Simulation summary

| formula | system | method | smallest-magnitude principal ⁹Be hyperfine value [MHz] | intermediate-magnitude principal ⁹Be hyperfine value [MHz] | principal hyperfine value of Be-9, largest in magnitude [MHz] |
|---|---|---|---|---|---|
| 4H-SiC | S_C-Be_Si associate, 4H polytype, charge +1, spin 1/2, on the hexagonal site of Si and the quasi-cubic site of C, about C1 symmetry, nucleus: Be with 2 C at 1.77 Å and 1 S at 2.09 Å, part of the defect, 2.08 Å from the atom with the most spin | HSE06 | -1.27 | 4.58 | 4.83 |